Calculated properties

A (010) slab of orthorhombic Ru2LaB2 in Fddd (4.5 Å film) was studied in DFT-r2SCAN, where its mean distance to the nearest neighbour equals 2.145 Å, its distance between the film's outermost nuclei equals 2.769 Å and its shortest distance between two atoms equals 1.971 Å.

Within DFT-PBEsol, a (100) film of Al5Ni2Ti (about 8 Å thick (on the ordered crystal's own axes), with Pt for the outermost Al) is found to have a mean distance to the nearest neighbour of 2.461 Å, a height between the outermost atoms of 5.971 Å and a distance from a replaced site to the nearest atom of the rest of the film of 2.513 Å.

A (10-10) slab of trigonal AlK2F6 in P-3m1 (9.7 Å film) was studied in DFT-r2SCAN, where its mean distance to the nearest neighbour equals 2.006 Å, its distance between the film's outermost nuclei equals 7.753 Å and its shortest distance between two atoms equals 1.794 Å.

A sheet of monoclinic ordered WSe0.5Te1.5 in Pm (4 layers) was studied in r2SCAN+D3(BJ), where its mean distance to the nearest neighbour equals 2.651 Å, its height between the outermost atoms equals 25.18 Å and its mean spacing of the layers equals 7.082 Å.

A sheet of orthorhombic YFBr2 in Immm (2 layers) was studied in HSE06+D3, where its mean distance to the nearest neighbour equals 2.482 Å, its height between the outermost atoms equals 10.56 Å and its mean spacing of the layers equals 6.722 Å.

A (100) slab of orthorhombic Ni2CoVSi5 in Imm2 (3.8 Å film) was studied in DFT-r2SCAN, where its mean distance to the nearest neighbour equals 2.234 Å, its distance between the film's outermost nuclei equals 2.450 Å and its shortest distance between two atoms equals 2.082 Å.

Within DFT-r2SCAN, a (010) slab of monoclinic InPdPt in C2/m (6.2 Å film) is found to have a mean distance to the nearest neighbour of 2.737 Å, a distance between the film's outermost nuclei of 4.338 Å and a shortest distance between two atoms of 2.725 Å.

Within DFT-r2SCAN, a (100) slab of tetragonal Sr2Sb2Te in I4/mmm (8.6 Å film) is found to have a mean distance to the nearest neighbour of 3.089 Å, a distance between the film's outermost nuclei of 10.03 Å and a shortest distance between two atoms of 2.914 Å.

Within DFT-r2SCAN, the (11-20) surface of RbCdInCl6 in P312 (6.7 Å film) is found to have a mean distance to the nearest neighbour of 2.525 Å, a distance between the film's outermost nuclei of 6.593 Å and a shortest distance between two atoms of 2.359 Å.

A (0001) film of CoRu4 (about 11 Å thick ({111} on the underlying cubic axes), with Cu for the outermost Ru) was studied in DFT-PBEsol, where its mean distance to the nearest neighbour equals 2.554 Å, its height between the outermost atoms equals 8.245 Å and its distance from a replaced site to the nearest atom of the rest of the film equals 2.613 Å.

A (11-20) slab of hexagonal ordered Mg2IrGe0.5Si0.5 in P-6m2 (6.3 Å film) was studied in DFT-r2SCAN, where its mean distance to the nearest neighbour equals 2.587 Å, its distance between the film's outermost nuclei equals 4.697 Å and its shortest distance between two atoms equals 2.281 Å.

Within DFT-r2SCAN, a (001) slab of monoclinic PtIrLa3 in C2/m (9.4 Å film) is found to have a mean distance to the nearest neighbour of 2.849 Å, a distance between the film's outermost nuclei of 6.838 Å and a shortest distance between two atoms of 2.741 Å.